Task: estimate the DFT-PBEsol result for SrAlInSnO6 in R3.
Answer: B0 149 GPa

Task: estimate the DFT-r2SCAN result for AgCoP in F-43m.
Answer: volume per atom 15 Å3/atom

Task: estimate the r2SCAN-L result for Ir4Ni in R-3m.
Answer: theoretical band-gap energy 0.0 eV

Task: estimate the DFT-PBEsol result for AgPS in Pnma (-2.4% biaxial strain in the (001) plane) (remark: without LO-TO splitting).
Answer: highest optical phonon frequency at Γ 506 cm^-1

Q: What does PBEsol+DMFT give for BaCoSO in P21/m?
A: The largest local d moment surviving at long times in the paramagnet is 2.812 Bohr magnetons and the instantaneous d-shell moment (maximum over sites) is 2.850 Bohr magnetons.

Task: estimate the DFT-r2SCAN result for BaAgGaGe2 in I-4m2.
Answer: ρλ figure of merit for c-axis transport 37.96 10⁻¹⁶ Ω m²

Q: What does optB88-vdW give for Ba2NF in R-3m (+2.4% biaxial strain in the (0001) plane, other dimensions held)?
A: The E_strain is 9.519 meV atom⁻¹ and the average in-plane normal stress (+ tensile, − compressive) is 2.857 GPa.

Q: What does PBEsol+DMFT give for K2CrH5 in P4/mmm (remark: not the ground state)?
A: The theoretical band-gap energy is 1.7 eV.